DFT results

compound  space group  system  method  remark  relative enthalpy ΔH vs. the P63mc polymorph (form 1) [meV/atom]
2H-SiC  P6_3mc  at 12 GPa, starting from the wurtzite structure  PBE  doubtful: it includes the strain energy of another functional's geometry  3.88